At the r2SCAN+rVV10 level, the reaction H2S → SH* + H* (dissociative adsorption) on bare (0001) surface of α-Al2O3 (cell cross-section 1.37 nm² parallel to the surface) shows a d(H–O) at the TS (bond formed) of 1.46 Å, a d(S–Al) at the TS (bond formed) of 2.39 Å, a d(H–S) at the TS (bond cleaved) of 1.52 Å and a lower bound on the TS imaginary frequency of 329 cm-1.

According to r2SCAN+rVV10, the reaction FC6H4NH2 → C6H5FN* + H* (by N-H scission, opening one of the surface's Si-O bonds) on methylated a-SiO2 slab modeling SiOCH, bearing 2.8 Si-CH3 groups and 1.4 OH groups per nm² (cell footprint 1.45 nm²) (remark: one patch of a glass that a learned potential made; the slab may have a lower form) has a d_TS(H–O) of the bond formed in the reaction of 1.09 Å, a d_TS(N–Si) of the bond formed in the reaction of 1.84 Å, a d_TS(N–H) of the bond cleaved in the reaction of 1.48 Å, a d_TS(O–Si) of the bond cleaved in the reaction of 1.95 Å, a lower limit of the transition-state imaginary frequency of 438 cm-1 and a ΔZPE‡ relative to the separated reactants of -0.05 eV.

At the r2SCAN+rVV10 level, the reaction aniline → NHPh* + H* (by N-H scission) on (-111) facet of monoclinic HfO2 bearing 2.3 terminal and 2.3 bridging hydroxyl (OH) groups per square nanometer (cell footprint 1.31 nm²) (remark: the reference surface relaxed to a lower form; the surface rearranged as it relaxed) shows a d_TS(H–O) of the bond formed in the reaction of 1.10 Å, a d_TS(N–Hf) of the bond formed in the reaction of 2.22 Å, a d_TS(N–H) of the bond cleaved in the reaction of 1.48 Å and a lower limit of the transition-state imaginary frequency of 120 cm-1.

At the r2SCAN+rVV10 level, the reaction C2H3O2* + H2O → AcOH + OH* at a full inhibitor layer of acetic acid (bound by AcOH + OH* → C2H3O2* + H2O; 3.9 per nm²) on OH-terminated amorphous Ta2O5 (4.7 OH nm⁻²) (cell footprint 1.27 nm²) (remark: one patch of a glass that a learned potential made; the reference surface relaxed to a lower form; the slab has a lower form) shows a d_TS(H–O) of the bond formed in the reaction of 1.15 Å, a d_TS(O–Ta) of the bond formed in the reaction of 2.00 Å, a d_TS(O–H) of the bond cleaved in the reaction of 1.26 Å, a d_TS(C–Ta) of the bond cleaved in the reaction of 3.17 Å, a shorter of the two scissile oxygen–tantalum bond distances at the transition state of 2.19 Å and an oxygen–tantalum distance in the transition state for the longer of the two such bonds broken in the reaction of 3.47 Å.

At the r2SCAN+rVV10 level, the reaction OH* + AcOH → OAc* + H2O (AcOH = acetic acid) on Cu2O(100) with 5.6 bridging OH/nm² (model of native copper oxide) (cell footprint 1.43 nm²) shows a d_TS(H–O) of the bond formed in the reaction of 1.40 Å, a d_TS(Cu–O) of the bond formed in the reaction of 2.06 Å, a d_TS(O–H) of the bond cleaved in the reaction of 1.07 Å, a shorter of the two scissile copper–oxygen bond distances at the transition state of 1.85 Å, a copper–oxygen distance in the transition state for the longer of the two such bonds broken in the reaction of 2.10 Å and a lower limit of the transition-state imaginary frequency of 73 cm-1.

At the r2SCAN+rVV10 level, the reaction CH3O3S* + H2 → MeSO3H + H* at a full inhibitor layer of methanesulfonic acid (bound by MeSO3H + NH2* → CH3SO3* + NH3; 3.4 per nm²) on a-Si3N4 surface bearing 4.3 NH2 groups and 4.3 NH groups per nm² (cell footprint 1.16 nm²) (remark: one patch of a glass that a learned potential made; the slab has a lower form) shows a d_TS(H–O) of the bond formed in the reaction of 1.24 Å, a d_TS(H–Si) of the bond formed in the reaction of 1.67 Å, a H-H distance at the transition state, for a bond that the reaction breaks of 0.95 Å, a d_TS(O–Si) of the bond cleaved in the reaction of 1.91 Å, a lower limit of the transition-state imaginary frequency of 667 cm-1 and a ΔZPE‡ relative to the separated reactants of 0.14 eV.